[CCSD(T)//PBE0-D3(BJ)] gas-phase reaction VCl4 + HF → VFCl3 + HCl (remark: not checked against measurements; the barrier from the reactants' complex may be much higher): enthalpy of activation, ΔH‡, at T = 298 K for a single step, with separated reactants as the zero of enthalpy = 49.8 kJ/mol